Calculated properties

1. Au3In2 (P-3m1): r2SCAN+SOC density of states within about 0.2 eV of the Fermi level 0.259 states/eV per atom
2. Ag2GeSSe2 (#36), biaxially strained by -1.2% in the (001) plane: DFT (PBEsol) theoretical band gap 0.0 eV
3. BaSi4O9 (#5): DFT (PBEsol) bulk modulus 150 GPa
4. Au4Ag3CdIn (#1): DFT (r2SCAN) density of states within about 0.4 eV of the Fermi level 0.275 states/eV per atom
5. Ta3PdAu2 (P4/mmm): MACE-MPA-0 (machine-learned potential) elastic constant C44 107.4 GPa, Poisson's ratio (Hill average) 0.352, longitudinal speed of sound in a polycrystal 4.258 km/s, transverse speed of sound in a polycrystal 2.034 km/s, elastic Debye temperature 264.4 K
6. MnGaAl3 (#74), nonmagnetic calculation: SOGGA density of states within about 0.2 eV of the Fermi level 0.549 states/eV per atom, energy relative to the ferromagnetic start 10.20 meV per Mn atom
7. SrHfO3 (#63), +2% uniaxial deformation along [100]: hybrid DFT (HSE06) volume 21 Å³ per atom
8. Cr4TiSe8 (#164): DFT (PBEsol) magnetic moment 0.8 μB per atom